Calculated properties

Task: estimate the HSE06 result for the (10-10) hexagonal PdAu3Cu2In3 surface in P-62m (6.6-Å-thick slab).
Answer: WF 4.61 eV

Q: What does PBEsol give for the (010) orthorhombic BaCaSn surface in Pnma (7.9-Å-thick slab)?
A: The WF is 3.14 eV.

Task: estimate the HSE06 result for the (100) surface of Ir3RhAl4 in I4/mmm (8.4 Å film).
Answer: WF 5.15 eV

Task: estimate the r²SCAN+rVV10 result for the (100) surface of Sn3TeSe3 in P21/m (8.8 Å film).
Answer: WF 5.06 eV

Task: estimate the HSE06 result for the (100) monoclinic Sr2AuCu surface in P2_1/m (11.5-Å-thick slab).
Answer: WF 2.94 eV

Task: estimate the r2SCAN result for the (110) surface of MoRhPt in I4mm (3.9 Å film).
Answer: WF 4.89 eV

Q: What does r2SCAN give for the (10-10) trigonal PdNi2 surface in P-3m1 (6.7-Å-thick slab)?
A: The WF is 4.69 eV.

Task: estimate the HISS result for the (0001) rhombohedral Fe6Co surface in R-3m (17.0-Å-thick slab) (remark: doubtful: the cells may be in different spin or electronic states, so their differences needn't come from the stated change).
Answer: WF 3.89 eV

Task: estimate the PBEsol result for the (110) cubic MnFeAs surface in F-43m (9.6-Å-thick slab) (remark: doubtful).
Answer: WF 4.55 eV

Task: estimate the r2SCAN result for a (110) film of TiAg2Al (t ≈ 8 Å, outermost Ti atoms replaced with Ta).
Answer: WF 4.46 eV

Task: estimate the HSE06 result for the (311) cubic MgPt3 surface in Pm-3m (10.6-Å-thick slab).
Answer: WF 4.68 eV

Task: estimate the r²SCAN+SOC result for the (110) tetragonal MgLa2 surface in P4/mmm (10.6-Å-thick slab).
Answer: WF 3.05 eV

Q: What does HSE06 give for the (110) surface of TiTa2C2 in C2/c (17.7 Å film)?
A: The WF is 3.70 eV.

Task: estimate the r2SCAN result for the (101) tetragonal Ti5GeSb2 surface in I4/mcm (6.9-Å-thick slab).
Answer: WF 3.82 eV

Task: estimate the vdW-DF-C09 result for the (110) tetragonal Sc3Ru2Cu surface in P4/mmm (6.8-Å-thick slab).
Answer: WF 3.75 eV

Q: What does MS-B86bl give for the (10-10) hexagonal WCr2 surface in P6_3/mmc (12.4-Å-thick slab)?
A: The WF is 4.30 eV.